Calculated properties

Task: estimate the PBEsol result for neutral antisite Ir on the Mg sublattice in Ir1 Mg1 Rh1 Ti1 (space group #216) (cell size N<sub>atoms</sub> = 32).
Answer: density of states within about 0.4 eV of the Fermi level 0.422 states/eV per atom

Q: What does HSE06 give for Ba1 In8 Mg4 (space group #12)?
A: The density of states within about 0.4 eV of the Fermi level is 0.350 states/eV per atom.

Q: What does r2SCAN give for Cd on the In site in In1 La4 Rh1 (space group #15) (1 in every 4 substituted)?
A: The density of states within about 0.4 eV of the Fermi level is 0.968 states/eV per atom.

Q: What does PBEsol give for K on the Sr site in Ga1 Ge4 Pd3 Sr2 (space group #21) (1 in every 6 substituted)?
A: The density of states within about 0.4 eV of the Fermi level is 0.435 states/eV per atom.